First-principles data

orthorhombic Au8CuAgIn2 [Pmmm, #47], superlattice with a 1 + 1 repeat; r2SCAN+SOC (remark: doubtful: it includes the strain energy of another functional's geometry); E_form: -0.1 eV atom⁻¹
trigonal CdHgSeS [P3m1, #156], superlattice with a 3 + 3 repeat; DFT (PBEsol); E_form: -0.3 eV atom⁻¹
monoclinic InSeH [Pm, #6]; PET-OMAD-S+D3(BJ) (machine-learned potential) (remark: doubtful: it relaxed to a cell whose proportions differ from the given one's by over 8%); E_form: -0.3 eV atom⁻¹
cubic HfAuIn [F-43m, #216]; PET-MAD-S 1.6 (machine-learned potential); E_form: -0.4 eV atom⁻¹